DFT results

DD-PBE0 on HSE06 geometries run on zinc-blende GaP (F-43m), Si on Ga's site next to a vacancy of Ga, charge -1, spin 1/2, about C1 symmetry, nucleus: P with 4 Ga at 2.36 to 2.38 Å, 3.84 Å from the atom with the most spin, the lower in isotropic coupling's size of 2 such (remark: the isotropic part lacks core polarization) finished: isotropic ³¹P hyperfine coupling a = 33.3 MHz, axial ³¹P hyperfine coupling b (A∥ = a + 2b) = 17.0 MHz